Calculated properties

Calculations on the gas-phase dissociative ionization e⁻ + YCl3(NMe3) → YCl3⁺ + NMe3 + 2 e⁻ with r2SCAN-D4//ωB97X-D3(BJ) (remark: not checked against measurements) yield a thermochemical onset at 0 K of 12.02 eV.
With CCSD(T)//ωB97X-D3(BJ), we obtain for the gas-phase dissociative ionization e⁻ + SiCl3(StBu) → SiCl3 + StBu⁺ (rearranged) + 2 e⁻ (remark: not checked against measurements) a thermochemical onset at 0 K of 10.23 eV.